Within LDA, Al3CuTi2 (space group R-3m) is found to have a formation enthalpy of -0.38 eV/atom.